We ran rev-vdW-DF2 on cyclo[CH₂CH₂CH₂CH₂CH](ads) on Cu(111) and found that its shortest bond from adsorbate C to surface Cu is 2.05 Å and its longest C-C bond length within the adsorbate is 1.55 Å.